| Formula | Space group | Theory | Remark | Highest optical phonon frequency at Γ [cm-1] |
|---|---|---|---|---|
| CuYOSe | P4/nmm | PBEsol | without LO-TO splitting | 525 |
| Cr<sub>2</sub>MnAg<sub>2</sub>S<sub>6</sub> | C2/m | PBEsol | without LO-TO splitting | 392 |
| RhIrTi<sub>4</sub> | P4/mmm | PET-OMAD-S (machine-learned potential) | without LO-TO splitting | 335 |
| Sn<sub>3</sub>AgAu<sub>3</sub> | R-3 | PET-MAD-S 1.6 (machine-learned potential) | without LO-TO splitting | 155 |
| Sn<sub>2</sub>YMg | I4/mmm | PBEsol | without LO-TO splitting | 231 |
| Bi2Sb2S3Te3 | Pm | PET-OMat-S+D3(BJ) (machine-learned potential) | without LO-TO splitting | 256 |
| Sn<sub>3</sub>CuAuCo | P-3m1 | PBEsol | without LO-TO splitting | 240 |
| Mn<sub>4</sub>NbZr | P-3m1 | PET-OMat-S (machine-learned potential) | without LO-TO splitting | 301 |
| Rh<sub>4</sub>WMg<sub>3</sub> | I4/mmm | MACE-MPA-0 (machine-learned potential) | without LO-TO splitting | 322 |
| Ga<sub>2</sub>AuBa | Cmcm | PET-MAD-S 1.6 (machine-learned potential) | without LO-TO splitting | 177 |
| HgCd<sub>5</sub>Te<sub>6</sub> | C2 | PBEsol | without LO-TO splitting | 154 |
| AlCoMnB<sub>2</sub> | Amm2 | SevenNet-l3i5 (machine-learned potential) | without LO-TO splitting | 776 |
| HfNbAg | P4/nmm | PET-OMat-S (machine-learned potential) | without LO-TO splitting | 216 |
| HgNaCsTe<sub>2</sub> | I-4m2 | SevenNet-l3i5 (machine-learned potential) | without LO-TO splitting | 169 |
| Rh<sub>5</sub>Cr | Cmmm | PBEsol | without LO-TO splitting | 269 |
| TlSbO4 | Cmmm | PBEsol | without LO-TO splitting | 687 |
| AlCuPtMn | F-43m | r2SCAN | without LO-TO splitting | 271 |
| Ir3Sn4 | R-3m | PBEsol | without LO-TO splitting | 192 |
| ordered Mg<sub>0.4</sub>Cd<sub>0.6</sub>S<sub>0.8</sub>Te<sub>0.2</sub> | R3m | PET-OMat-S (machine-learned potential) | without LO-TO splitting | 358 |
| Ga<sub>2</sub>IrSr<sub>2</sub> | C2/m | PBEsol | without LO-TO splitting | 204 |
| AlCu<sub>4</sub>Pt<sub>3</sub> | R3m | EAM (force field) | without LO-TO splitting | 278 |
| Ga<sub>2</sub>Nb<sub>2</sub>Hf | P4/mbm | PBEsol | without LO-TO splitting | 302 |
| TlGeSbBr<sub>6</sub> | P312 | PET-OMat-S (machine-learned potential) | without LO-TO splitting | 171 |
| YPd2Sn | P63/mmc | PET-MAD-S 1.6 (machine-learned potential) | without LO-TO splitting | 179 |
| NbYN<sub>2</sub> | Pnma | PBEsol | without LO-TO splitting | 672 |
| FeSrN<sub>2</sub> | P2<sub>1</sub>/c | PET-OMat-S (machine-learned potential) | without LO-TO splitting | 819 |
| AgLa<sub>3</sub>Mg<sub>2</sub> | P4/mmm | PBEsol | without LO-TO splitting | 204 |
| Ni<sub>3</sub>Co<sub>2</sub> | R-3m | PET-OMat-S (machine-learned potential) | without LO-TO splitting | 285 |
| Ta3Au2 | I4/mmm | EAM (force field) | doubtful: it relaxed to a cell whose proportions differ from the given one's by over 8%; without LO-TO splitting | 139 |
| AlGa<sub>2</sub>InIrCa | Pmma | SevenNet-l3i5 (machine-learned potential) | without LO-TO splitting | 405 |
| Pt<sub>2</sub>FeTa | I4/mmm | EAM (force field) | without LO-TO splitting | 217 |
| Bi<sub>2</sub>SnGa<sub>2</sub> | I4/mmm | PBEsol | without LO-TO splitting | 169 |